1. bismuth arsenide (P6₃/mmc): HSEsol calculated VBM–CBM gap 0.00 eV